Task: estimate the r²SCAN+rVV10 result for a shorted capacitor of polar (Pca21) Hf0.5Zr0.5O2 (111) between Ru(0001) electrodes (6 cation planes thick, ordered alloy, hcp Ru strained to fit the film, abrupt single-domain model, polarization counted from cubic fluorite, polarized from bottom to top, with one O vacancy just under cation plane 2 from the bottom (by its place in the cubic fluorite), on a site that is threefold in the bulk, one per 45 Å², neutral cell) (remark: not checked against measurements; the defect may be spread over several sites).
Answer: excess Bader electron count due to the defect, summed over the bottom electrode's own atoms 0.88 and number of electrons accepted from the defect by the atoms of the top electrode itself, from Bader charge analysis 0.02

Task: estimate the r²SCAN+rVV10 result for the Pt(111)/Pca2_1-Hf0.5Zr0.5O2(111)/Pt(111) junction in short circuit (6 cation planes thick, ordered alloy, fcc Pt strained to fit the film, abrupt single-domain model, polarization counted from cubic fluorite, polarized from bottom to top, with one O vacancy just under cation plane 2 from the bottom (by its place in the cubic fluorite), on a site that is fourfold in the bulk, one per 45 Å², neutral cell) (remark: not checked against measurements; an electrode reconstructed).
Answer: excess Bader electron count due to the defect, summed over the bottom electrode's own atoms 1.09 and number of electrons accepted from the defect by the atoms of the top electrode itself, from Bader charge analysis -0.10